Calculated properties

Q: What does harmonic transition-state theory on RPBE//rev-vdW-DF2 give for cyclo[CH₂CH₂CH₂CHCHCH]* → chd* + H* on Rh(211) (chd: 1,3-cyclohexadiene)?
A: The log10 of the forward rate coefficient in s⁻¹ at 200 °C is 9.0, the log10 of the forward rate coefficient in s⁻¹ at 300 °C is 9.7, the log10 of the forward rate coefficient in s⁻¹ at 400 °C is 10.2 and the log10 of the reverse rate coefficient in s⁻¹ per surface site at 300 °C, for unit coverages of the reacting species is 7.4.

Task: estimate the r²SCAN result for an In atom (bonded to 5 O at 2.06 to 2.26 Å) in InGaZnO₄ in a low-density amorphous state at 5.53 g/cm³ (melt-quench model no. 1, without defects) (remark: such values missed their lab check, which had only other elements; a learned potential made the glass).
Answer: ¹¹⁵In NMR quadrupolar coupling parameter C_Q -152 MHz and quadrupolar asymmetry parameter η_Q 0.38

Q: What does PW6B95-D3(BJ)//ωB97X-D3(BJ) give for the gas-phase protolysis Mo(CH2CHCH2)Cp(CO)2 + N2H4 → Mo(CH2CHCH2)(NH2NH)(CO)2 + CpH (remark: the same calculation in ωB97M-V missed its lab check on transition metals' reaction enthalpies)?
A: The H(products) − H(reactants) at 298 K is 142.3 kJ mol⁻¹.

Q: What does rev-vdW-DF2 give for the reaction MoI4* + Si* → MoI3* + SiI* on Si-terminated tetragonal MoSi2(112) (remark: this method missed its lab check; a lower path, on which other bonds change too, may exist)?
A: The activation barrier with respect to the separately adsorbed reactants is 0.90 eV.

Q: What does ωB97M-V/C-PCM//B3LYP-D4 give for the aqueous cleavage of the Si-H bond of Si(OSiH3)3-H (a cluster model of silicon's native oxide) by acid hydrolysis with H3O⁺ (3 additional explicit water molecules, 1 M etchant, associative mechanism) (remark: this method missed its lab check; probably too high, as the hydronium must stay beside the bond)?
A: The ΔG of the reactant complex vs. separated reactants (25 °C) is 46.6 kJ mol⁻¹, the G_rel of the 1st TS (forming Si–O bond, 25 °C, zero at separated reactants) is 107.8 kJ mol⁻¹, the Gibbs free energy change for forming the intermediate adduct from the separated reactants at 25 °C is 107.1 kJ mol⁻¹, the Gibbs energy ΔG of the second TS (silicon–hydrogen bond cleavage and 2 hydrogen transfers) relative to the separate reactants at 25 °C is 151.8 kJ mol⁻¹ and the free energy of the product complex with respect to the isolated reactants at 25 °C is -34.5 kJ mol⁻¹.

Task: estimate the RPBE on rescaled r2SCAN geometries result for a free-standing 0.8 nm thick (0001) film of molybdenum monophosphide (MoP) in P6̄m2 (conduction along [112̄0] at 300 K, ordered array of 5.5 nitrogen adatoms per nm² on the upper face of 5 atomic layers ending in molybdenum on both sides) (remark: not checked against measurements).
Answer: ballistic conductance per unit width G/W 4.10 G₀/nm, conductance per unit cross-section in the ballistic limit 0.397 ×10¹⁵ S/m², Sharvin conductance per unit area relative to the bulk value 0.657 and conductivity ratio σ/σ_bulk assuming equal, constant relaxation times 0.249

Task: estimate the PBEsol on r2SCAN+rVV10 geometries result for a T-phase (P4mm) BaTiO₃ (001) layer between two grounded Pt (001) contacts (monodomain ferroelectric of 17 cation planes with TiO₂ terminations, biaxially strained by -2%, fcc platinum epitaxially strained to it, atomically sharp interfaces) (remark: the same calculation in r2SCAN+rVV10 missed its lab check; sensitive to the k-mesh; carriers spilled into the film in r2SCAN+rVV10, so barriers and fields reflect a pinned band edge, not the interface; includes any change in the interface's bonding).
Answer: Φ_n(P away from electrode) − Φ_n(P toward electrode) 0.67 eV

Q: What does PBEsol ΔSCF on r2SCAN+rVV10 geometries give for a surface Ru atom (bonded to 6 Al and 4 Ru, and to Cl of the adsorbate; 0.1 Å above the adsorbate-free surface's top heavy atom; one of 2 alike) beside intact adsorbed BCl3 on clean RuAl(110) surface (adsorbate coverage of 1.00 per nm²) (remark: its lab check passed, but had no case like this; its calibration, in a metal, may not carry over; at best metastable, as a reacted form is lower)?
A: The Ru 3d5/2 binding energy (referenced to the Fermi level, calibrated to one measured line) is 278.71 eV.